Simulation summary

Crystal	Symmetry	System	Theory	Remark	VBM depth below vacuum [eV]
(100)-oriented SnAgBaNaSe$_4$ surface	I$\bar{4}$, #82	11.1 Å film	PBEsol+D3(BJ)+SOC	-	5.4
(11$\bar{2}$0)-oriented BiRhBaO$_6$ surface	P312, #149	5.4 Å film	DFT-LDA	-	6.0
(110)-oriented Mg$_2$SeTe surface	I$\bar{4}$2d, #122	17.5 Å film	MS-B86bl	-	6.0
CuLa$_3$O$_6$	-	(110) film, about 10 Å thick (on the ordered crystal's own axes)	OFR2	-	5.1
(100)-oriented beta-potassium tetrahydridoborate surface	-	9.3 Å film	DFT-LDA	-	6.6
(001)-oriented CdRb$_2$F$_4$ surface	I4/mmm, #139	20.7 Å film	r2SCAN meta-GGA	-	6.1
(010)-oriented ZnCsAs surface	C2/m, #12	4.2 Å film	r2SCAN meta-GGA	-	3.4
(010)-oriented Al$_5$NP$_3$As surface	Imm2, #44	3.8 Å film	DFT (PBEsol)	-	5.4
HfSn$_2$F$_8$	C2/m, #12	sheet, 2 layers	MS-PBEl	-	6.5
GdCuS2	P21/c	(110) surface, 9.3 Å film	DFT (PBEsol)	-	4.6
(010)-oriented Bi$_2$Ba$_5$O$_2$ surface	C2/m, #12	11.1 Å film	r2SCAN+D3(BJ)-ATM	-	2.3
yttrium sesquioxide	-	(001) film, about 13 Å thick, with Sc for the outermost Y	v2-sregTM	-	5.5
LaAt3	-	sheet	HSE06 hybrid DFT	-	6.1
hafnium tungstate	P$\bar{3}$m1, #164	sheet, 2 layers	HISS	-	10.9
(010)-oriented ZrMnSrN$_3$ surface	P2$_1$/m, #11	9.9 Å film	HISS	doubtful: this k-mesh is coarse for a metal	3.7
Rb2MgHF3	Immm	(100) surface, 10.1 Å film	r2SCAN meta-GGA	-	4.8
(010)-oriented AlInSe$_2$ surface	Cc, #9	13.0 Å film	BEEF-vdW	-	5.1
Cd3ZnS3Se	Cm	(010) surface, 6.1 Å film	DFT (PBEsol)	-	6.0
(100)-oriented CaHOF surface	Pmn2$_1$, #31	7.0 Å film	r2SCAN meta-GGA	-	6.3
AlGaIn2S6	C2/c, #15	(110)-oriented surface, 8.3 Å film	BLYP	-	5.7
(110)-oriented In$_2$AsSb surface	Pmc2$_1$, #26	15.4 Å film	HSEsol	-	5.1
BiSF	Pnma, #62	sheet, 1 layer	HSE06+D3(BJ)	-	6.6
(100)-oriented BaSrCdPBi surface	Cmc2$_1$, #36	9.2 Å film	DFT (PBEsol)	-	3.4
(11$\bar{2}$0)-oriented Bi$_2$UO$_6$ surface	P$\bar{3}$m1, #164	3.9 Å film	r2SCAN meta-GGA	-	6.4